DFT results

LaTiNbO6 [P-31c] | TM (remark: doubtful) | conduction-band effective mass: 3.03 mₑ